First-principles data

We ran r2SCAN on InAlGa2N3P (Pm) (remark: doubtful: the gap is so narrow that the bands may be crossed or inverted) and found that its theoretical minimum direct band gap is 0.096 eV.
When monoclinic VCa₂N₃ (C2/c) (biaxially strained by +2.25% in the (001) plane) is calculated with HSE06, the theoretical bandgap energy is 2.74 eV.